Simulation summary

| Crystal | Symmetry | Case | Functional | Remark | Result | experiment |
|---|---|---|---|---|---|---|
| ordered Mg0.5Zn0.5Se | R3m | - | DFT-PBEsol | - | orientationally averaged effective hole mass (harmonic average) 0.299 m₀; isotropic shear modulus μ (Hill approximation) 19.87 GPa; E_Hill 53.19 GPa; elastic tensor component C11 87.02 GPa; elastic tensor component C12 40.34 GPa | - |
| Sr2InVO6 | Fm-3m | +1.5% shear strain between [110] and [001] | DFT-r2SCAN | - | orientationally averaged effective hole mass (harmonic average) 1.219 m₀; E(ε) − E(0) 0.666 meV/atom; shear component of the stress tensor 1.130 GPa | - |
| ordered Sc0.6Al0.4N | Immm | ε_biax = -1% in the (001) plane | DFT-PBEsol | - | orientationally averaged effective hole mass (harmonic average) 0.394 m₀; E(ε) − E(0) 3.487 meV/atom; avg. in-plane stress (+ = tension) -5.337 GPa | - |
| SnPbCs2Cl6 | P4/mmm | - | DFT-PBE | - | orientationally averaged effective hole mass (harmonic average) 0.159 m₀; isotropic shear modulus μ (Hill approximation) 9.91 GPa; E_Hill 25.82 GPa; elastic tensor component C11 49.50 GPa; elastic tensor component C12 8.11 GPa | - |
| ordered In0.25Ga0.25Al0.5N | P-6m2 | - | r2SCAN+D3(BJ)-ATM+SOC | - | orientationally averaged effective hole mass (harmonic average) 0.601 m₀ | - |
| Mg3Cd4HgSe8 | Pm | - | TPSS | - | orientationally averaged effective hole mass (harmonic average) 0.329 m₀ | - |
| BaPb2S3 | P-3m1 | - | WC | doubtful | orientationally averaged effective hole mass (harmonic average) 0.289 m₀ | - |
| ordered In0.5Al0.5P | R3m | uniaxial strain ∥ [11-20]: +2.4%, transverse dimensions constant | DFT (LDA) | - | orientationally averaged effective hole mass (harmonic average) 0.241 m₀; E(ε) − E(0) 5.405 meV/atom; applied uniaxial stress (σ > 0 for tension) 3.178 GPa | - |
| AlInO3 | R32 | in the InGaO3 lattice | DFT-PBEsol | doubtful | orientationally averaged effective hole mass (harmonic average) 1.892 m₀ | - |
| ordered Sn0.5Ge0.5Se0.5Te0.5 | Pmn2_1 | - | optB88-vdW | - | orientationally averaged effective hole mass (harmonic average) 0.285 m₀; isotropic shear modulus μ (Hill approximation) 11.21 GPa; E_Hill 28.94 GPa; Voigt-Reuss-Hill Poisson ratio ν_VRH 0.291 | - |
| ordered Ga0.5Al0.5P | P3m1 | uniaxially strained by -0.5% along [0001] | PBE+D3(BJ) | - | orientationally averaged effective hole mass (harmonic average) 0.337 m₀; E(ε) − E(0) 0.276 meV/atom; applied uniaxial stress (σ > 0 for tension) -0.845 GPa | - |
| ordered BeZn0.5Cd0.5O2 | Pm | uniaxially strained by -1.5% along [100] | DFT-PBE | doubtful | orientationally averaged effective hole mass (harmonic average) 0.998 m₀ | - |
| zinc-blende CdS | F-43m | at 1 GPa | DFT-PBEsol | - | orientationally averaged effective hole mass (harmonic average) 0.267 m₀ | CdS (wurtzite, zincblende) at ambient pressure: hole mass = 0.8 m_e (300 K) |
| ordered YTa0.5Nb0.5O4 | C2 | uniaxial strain ∥ [001]: +1.5%, transverse dimensions constant | DFT-PBEsol | - | orientationally averaged effective hole mass (harmonic average) 1.722 m₀; E(ε) − E(0) 2.637 meV/atom; applied uniaxial stress (σ > 0 for tension) 4.598 GPa | - |
| SnSi6C7 | R3m | - | DFT (LDA) | - | orientationally averaged effective hole mass (harmonic average) 0.597 m₀ | - |
| AlGa2In3P6 | Cm | - | PBE+D3 | - | orientationally averaged effective hole mass (harmonic average) 0.243 m₀ | - |
| LaOBiTe2 | P4/nmm | - | r2SCAN+rVV10 | - | orientationally averaged effective hole mass (harmonic average) 0.691 m₀; isotropic shear modulus μ (Hill approximation) 18.96 GPa; E_Hill 50.96 GPa; elastic tensor component C11 111.0 GPa; elastic tensor component C12 50.27 GPa | - |
| Al2Sc3YN6 | C2 | (001) in-plane biaxial strain of +2%, no out-of-plane cell relaxation | DFT-PBEsol | - | orientationally averaged effective hole mass (harmonic average) 0.395 m₀ | - |
| BiRbNa2I6 | Fm-3m | - | DFT-PBEsol | doubtful | orientationally averaged effective hole mass (harmonic average) 1.384 m₀ | - |
| Ti2ZrPb3O9 | Pmm2 | - | DFT-PBEsol | doubtful | orientationally averaged effective hole mass (harmonic average) 0.506 m₀ | - |
| half-Heusler PtHfGe | - | - | LDA+SOC | - | orientationally averaged effective hole mass (harmonic average) 0.246 m₀ | - |
| Ga3PAs2 | Cc | ε_biax = +2.25% in the (010) plane | DFT-r2SCAN | - | orientationally averaged effective hole mass (harmonic average) 0.143 m₀; E(ε) − E(0) 11.17 meV/atom; avg. in-plane stress (+ = tension) 3.629 GPa | - |
| SbFeO3 | R3m | - | DFT-r2SCAN | - | orientationally averaged effective hole mass (harmonic average) 1.415 m₀; largest on-site spin moment 3.974 μB | - |
| TiBr2 | - | sheet, +1.2% uniaxial strain along a shortest lattice vector | DFT-r2SCAN | doubtful: the gap is so narrow that the bands may be inverted | orientationally averaged effective hole mass (harmonic average) 2.276 m₀ | - |
| BaLi4N2 | I4_1/amd | - | DFT-PBEsol | - | orientationally averaged effective hole mass (harmonic average) 2.015 m₀ | - |
| rhombohedral Al4C3 | R-3m | - | DFT-r2SCAN | - | orientationally averaged effective hole mass (harmonic average) 0.725 m₀ | - |
| gallium telluride | - | ultrathin sheet | DFT-PBE | - | orientationally averaged effective hole mass (harmonic average) 1.781 m₀ | - |
| GaCu2YO4 | P-3m1 | - | DFT-PBEsol | doubtful | orientationally averaged effective hole mass (harmonic average) 3.802 m₀ | - |
| Cs4HfGeCl12 | R-3m | - | DFT-PBEsol | doubtful | orientationally averaged effective hole mass (harmonic average) 2.299 m₀ | - |
| NbVMoO8 | Cm | +2% uniaxial strain along [001] | LDA+U | - | orientationally averaged effective hole mass (harmonic average) 2.104 m₀ | - |
| ordered Hf0.25Zr0.75O2 | Pmm2 | ε_biax = +1% in the (001) plane | vdW-DF-cx | doubtful | orientationally averaged effective hole mass (harmonic average) 1.449 m₀ | - |
| ordered Cd0.25Mg0.75F2 | C2/m | - | DFT-PBEsol | doubtful | orientationally averaged effective hole mass (harmonic average) 4.443 m₀ | - |